Relaxed structures from a DFT study of cyclo[C(O)CHCHCHCHCH] adsorbed on Rh(100)

They can include metastable forms and reference structures, such as a clean host or a free molecule. Learned potentials proposed many of the starting structures, and made any amorphous part.

A slab (C6H5ORh80), relaxed in rev-vdW-DF2 with the first 48 atoms held:
92
Lattice="10.7803 0 0 0 10.7803 0 0 0 22.5" pbc="T T F"
Rh 0 0 6
Rh 2.695 0 6
Rh 5.39 0 6
Rh 8.085 0 6
Rh 0 2.695 6
Rh 2.695 2.695 6
Rh 5.39 2.695 6
Rh 8.085 2.695 6
Rh 0 5.39 6
Rh 2.695 5.39 6
Rh 5.39 5.39 6
Rh 8.085 5.39 6
Rh 0 8.085 6
Rh 2.695 8.085 6
Rh 5.39 8.085 6
Rh 8.085 8.085 6
Rh 1.347 1.347 7.906
Rh 4.043 1.347 7.906
Rh 6.738 1.347 7.906
Rh 9.433 1.347 7.906
Rh 1.347 4.043 7.906
Rh 4.043 4.043 7.906
Rh 6.738 4.043 7.906
Rh 9.433 4.043 7.906
Rh 1.347 6.738 7.906
Rh 4.043 6.738 7.906
Rh 6.738 6.738 7.906
Rh 9.433 6.738 7.906
Rh 1.347 9.433 7.906
Rh 4.043 9.433 7.906
Rh 6.738 9.433 7.906
Rh 9.433 9.433 7.906
Rh 0 0 9.811
Rh 2.695 0 9.811
Rh 5.39 0 9.811
Rh 8.085 0 9.811
Rh 0 2.695 9.811
Rh 2.695 2.695 9.811
Rh 5.39 2.695 9.811
Rh 8.085 2.695 9.811
Rh 0 5.39 9.811
Rh 2.695 5.39 9.811
Rh 5.39 5.39 9.811
Rh 8.085 5.39 9.811
Rh 0 8.085 9.811
Rh 2.695 8.085 9.811
Rh 5.39 8.085 9.811
Rh 8.085 8.085 9.811
Rh 6.726 1.343 11.724
Rh 9.435 1.337 11.723
Rh 1.339 4.036 11.737
Rh 4.043 4.036 11.726
Rh 6.738 4.037 11.718
Rh 9.43 4.041 11.721
Rh 1.341 6.739 11.725
Rh 4.053 6.749 11.711
Rh 6.747 6.744 11.718
Rh 9.438 6.746 11.743
Rh 4.039 9.44 11.74
Rh 6.741 9.436 11.725
Rh 9.442 9.421 11.744
Rh 1.365 1.356 11.762
Rh 4.019 1.367 11.769
Rh 1.349 9.421 11.756
Rh 8.074 2.691 13.545
Rh 10.742 2.659 13.543
Rh 5.416 5.393 13.527
Rh 8.062 5.384 13.537
Rh 5.406 8.088 13.546
Rh 8.085 0.001 13.554
Rh 5.403 2.699 13.559
Rh 10.733 5.34 13.611
Rh 2.741 5.409 13.551
Rh 2.712 8.056 13.62
Rh 8.072 8.088 13.555
Rh 2.7 10.772 13.574
Rh 5.393 10.777 13.556
Rh 10.776 10.775 13.557
Rh 2.684 2.712 13.702
Rh 0.019 8.062 13.655
O 2.319 3.537 15.607
C 1.9 4.79 15.563
C 0.461 5.066 15.645
C 2.814 5.923 15.626
C 2.325 7.303 15.638
C 10.767 6.423 15.694
C 0.885 7.55 15.658
H 3.828 5.73 15.99
H 9.745 6.594 16.036
H 10.623 4.265 16.065
H 0.55 8.477 16.137
H 2.955 8.036 16.159

A slab (C6H5ORh80), relaxed in rev-vdW-DF2 with the first 48 atoms held:
92
Lattice="10.7803 0 0 0 10.7803 0 0 0 22.5" pbc="T T F"
Rh 0 0 6
Rh 2.695 0 6
Rh 5.39 0 6
Rh 8.085 0 6
Rh 0 2.695 6
Rh 2.695 2.695 6
Rh 5.39 2.695 6
Rh 8.085 2.695 6
Rh 0 5.39 6
Rh 2.695 5.39 6
Rh 5.39 5.39 6
Rh 8.085 5.39 6
Rh 0 8.085 6
Rh 2.695 8.085 6
Rh 5.39 8.085 6
Rh 8.085 8.085 6
Rh 1.347 1.347 7.906
Rh 4.043 1.347 7.906
Rh 6.738 1.347 7.906
Rh 9.433 1.347 7.906
Rh 1.347 4.043 7.906
Rh 4.043 4.043 7.906
Rh 6.738 4.043 7.906
Rh 9.433 4.043 7.906
Rh 1.347 6.738 7.906
Rh 4.043 6.738 7.906
Rh 6.738 6.738 7.906
Rh 9.433 6.738 7.906
Rh 1.347 9.433 7.906
Rh 4.043 9.433 7.906
Rh 6.738 9.433 7.906
Rh 9.433 9.433 7.906
Rh 0 0 9.811
Rh 2.695 0 9.811
Rh 5.39 0 9.811
Rh 8.085 0 9.811
Rh 0 2.695 9.811
Rh 2.695 2.695 9.811
Rh 5.39 2.695 9.811
Rh 8.085 2.695 9.811
Rh 0 5.39 9.811
Rh 2.695 5.39 9.811
Rh 5.39 5.39 9.811
Rh 8.085 5.39 9.811
Rh 0 8.085 9.811
Rh 2.695 8.085 9.811
Rh 5.39 8.085 9.811
Rh 8.085 8.085 9.811
Rh 1.359 1.341 11.717
Rh 9.419 1.336 11.711
Rh 1.366 4.043 11.722
Rh 9.416 4.043 11.728
Rh 1.359 6.745 11.717
Rh 9.419 6.749 11.711
Rh 1.356 9.433 11.716
Rh 4.046 9.433 11.729
Rh 6.732 9.433 11.728
Rh 9.422 9.433 11.714
Rh 4.037 1.363 11.753
Rh 6.75 1.373 11.766
Rh 4.022 4.043 11.772
Rh 6.727 4.043 11.753
Rh 4.037 6.722 11.753
Rh 6.751 6.712 11.766
Rh 0 2.635 13.508
Rh 0 5.45 13.508
Rh 10.775 8.112 13.527
Rh 10.775 10.754 13.527
Rh 5.384 2.692 13.572
Rh 8.087 2.673 13.645
Rh 5.384 5.393 13.572
Rh 8.087 5.412 13.645
Rh 2.692 8.102 13.552
Rh 5.387 8.088 13.56
Rh 8.088 8.096 13.556
Rh 2.692 10.763 13.552
Rh 5.387 10.777 13.56
Rh 8.088 10.77 13.556
Rh 2.657 2.67 13.681
Rh 2.657 5.415 13.68
O 8.838 4.042 15.299
C 10.181 4.041 15.404
C 0.13 2.786 15.576
C 0.132 5.295 15.575
C 1.589 2.795 15.678
C 2.307 4.039 15.721
C 1.591 5.285 15.676
H 10.355 1.946 16.007
H 10.359 6.136 16.007
H 2.051 1.917 16.139
H 3.316 4.038 16.136
H 2.054 6.161 16.139

A slab (C6H5ORh80), relaxed in rev-vdW-DF2 with the first 48 atoms held:
92
Lattice="10.7803 0 0 0 10.7803 0 0 0 22.5" pbc="T T F"
Rh 0 0 6
Rh 2.695 0 6
Rh 5.39 0 6
Rh 8.085 0 6
Rh 0 2.695 6
Rh 2.695 2.695 6
Rh 5.39 2.695 6
Rh 8.085 2.695 6
Rh 0 5.39 6
Rh 2.695 5.39 6
Rh 5.39 5.39 6
Rh 8.085 5.39 6
Rh 0 8.085 6
Rh 2.695 8.085 6
Rh 5.39 8.085 6
Rh 8.085 8.085 6
Rh 1.347 1.347 7.906
Rh 4.043 1.347 7.906
Rh 6.738 1.347 7.906
Rh 9.433 1.347 7.906
Rh 1.347 4.043 7.906
Rh 4.043 4.043 7.906
Rh 6.738 4.043 7.906
Rh 9.433 4.043 7.906
Rh 1.347 6.738 7.906
Rh 4.043 6.738 7.906
Rh 6.738 6.738 7.906
Rh 9.433 6.738 7.906
Rh 1.347 9.433 7.906
Rh 4.043 9.433 7.906
Rh 6.738 9.433 7.906
Rh 9.433 9.433 7.906
Rh 0 0 9.811
Rh 2.695 0 9.811
Rh 5.39 0 9.811
Rh 8.085 0 9.811
Rh 0 2.695 9.811
Rh 2.695 2.695 9.811
Rh 5.39 2.695 9.811
Rh 8.085 2.695 9.811
Rh 0 5.39 9.811
Rh 2.695 5.39 9.811
Rh 5.39 5.39 9.811
Rh 8.085 5.39 9.811
Rh 0 8.085 9.811
Rh 2.695 8.085 9.811
Rh 5.39 8.085 9.811
Rh 8.085 8.085 9.811
Rh 1.355 1.335 11.716
Rh 4.043 1.339 11.716
Rh 6.731 1.335 11.717
Rh 9.433 1.329 11.722
Rh 1.359 4.056 11.712
Rh 4.043 4.053 11.714
Rh 6.726 4.056 11.712
Rh 9.433 4.058 11.729
Rh 4.043 6.743 11.728
Rh 4.043 9.429 11.729
Rh 1.322 6.724 11.767
Rh 6.764 6.724 11.767
Rh 9.433 6.747 11.754
Rh 1.333 9.437 11.752
Rh 6.753 9.437 11.753
Rh 9.433 9.452 11.771
Rh 0.06 2.692 13.508
Rh 2.721 2.7 13.527
Rh 5.363 2.7 13.527
Rh 8.024 2.692 13.508
Rh 2.713 0.002 13.551
Rh 5.373 0.002 13.551
Rh 0.022 5.386 13.646
Rh 2.706 5.387 13.557
Rh 5.38 5.387 13.557
Rh 8.064 5.386 13.647
Rh 0.003 8.09 13.572
Rh 2.698 8.088 13.56
Rh 5.388 8.088 13.56
Rh 8.082 8.09 13.572
Rh 0.025 0.036 13.678
Rh 8.06 0.036 13.68
O 9.433 4.625 15.304
C 9.432 3.282 15.406
C 8.177 2.552 15.576
C 10.687 2.55 15.575
C 9.43 0.374 15.721
C 8.186 1.092 15.677
C 10.676 1.09 15.676
H 0.747 3.102 16.009
H 7.337 3.105 16.01
H 0.772 0.627 16.139
H 7.309 0.629 16.139
H 9.43 10.145 16.134

A slab (C6H5ORh80), relaxed in rev-vdW-DF2 with the first 48 atoms held:
92
Lattice="10.7803 0 0 0 10.7803 0 0 0 22.5" pbc="T T F"
Rh 0 0 6
Rh 2.695 0 6
Rh 5.39 0 6
Rh 8.085 0 6
Rh 0 2.695 6
Rh 2.695 2.695 6
Rh 5.39 2.695 6
Rh 8.085 2.695 6
Rh 0 5.39 6
Rh 2.695 5.39 6
Rh 5.39 5.39 6
Rh 8.085 5.39 6
Rh 0 8.085 6
Rh 2.695 8.085 6
Rh 5.39 8.085 6
Rh 8.085 8.085 6
Rh 1.347 1.347 7.906
Rh 4.043 1.347 7.906
Rh 6.738 1.347 7.906
Rh 9.433 1.347 7.906
Rh 1.347 4.043 7.906
Rh 4.043 4.043 7.906
Rh 6.738 4.043 7.906
Rh 9.433 4.043 7.906
Rh 1.347 6.738 7.906
Rh 4.043 6.738 7.906
Rh 6.738 6.738 7.906
Rh 9.433 6.738 7.906
Rh 1.347 9.433 7.906
Rh 4.043 9.433 7.906
Rh 6.738 9.433 7.906
Rh 9.433 9.433 7.906
Rh 0 0 9.811
Rh 2.695 0 9.811
Rh 5.39 0 9.811
Rh 8.085 0 9.811
Rh 0 2.695 9.811
Rh 2.695 2.695 9.811
Rh 5.39 2.695 9.811
Rh 8.085 2.695 9.811
Rh 0 5.39 9.811
Rh 2.695 5.39 9.811
Rh 5.39 5.39 9.811
Rh 8.085 5.39 9.811
Rh 0 8.085 9.811
Rh 2.695 8.085 9.811
Rh 5.39 8.085 9.811
Rh 8.085 8.085 9.811
Rh 1.329 1.33 11.741
Rh 4.037 1.349 11.721
Rh 6.731 1.356 11.719
Rh 1.349 4.038 11.723
Rh 4.04 4.044 11.718
Rh 6.734 4.049 11.719
Rh 9.433 4.037 11.72
Rh 1.343 6.742 11.731
Rh 4.046 6.736 11.722
Rh 6.746 6.744 11.734
Rh 9.437 6.746 11.741
Rh 1.341 9.427 11.745
Rh 4.047 9.433 11.722
Rh 6.754 9.439 11.747
Rh 9.42 1.33 11.76
Rh 9.438 9.444 11.768
Rh 2.72 0.003 13.541
Rh 5.359 0.008 13.542
Rh 0.002 2.707 13.546
Rh 2.693 2.696 13.55
Rh 5.382 2.705 13.547
Rh 8.075 2.73 13.54
Rh 0.004 5.361 13.539
Rh 2.698 5.385 13.549
Rh 8.082 5.383 13.544
Rh 2.731 8.075 13.539
Rh 5.392 8.081 13.545
Rh 5.39 5.393 13.55
Rh 8.099 8.081 13.624
Rh 0.063 0.02 13.726
Rh 8.039 0.039 13.655
Rh 0.057 8.031 13.678
C 8.586 8.662 15.64
C 8.673 10.136 15.634
C 9.982 0.012 15.735
O 7.59 0.088 15.713
C 9.828 7.918 15.721
C 0.324 8.568 15.749
C 0.399 10.021 15.776
H 9.77 6.873 16.03
H 9.964 1.041 16.101
H 1.185 8.009 16.126
H 7.7 8.255 16.145
H 1.318 10.476 16.153
